Simulation summary

Crystal  Symmetry  Theory  Result
VTiHf2O8  Immm  HSE06  magnetic moment per atom 0.08 μB/atom
GaZnFe2  I4/mmm  PET-OMat-S (machine-learned potential)  bulk modulus 115 GPa